Computed values

Task: estimate the DFT (PBE) result for Be3La2As2P2 [Amm2] (remark: doubtful: the cell and its end members may not have kept one structure).
Answer: energy of mixing ΔE_mix (reference states: Be₃La₂P₄ and Be₃La₂As₄, both in space group P6̄m2) 0.308 meV atom⁻¹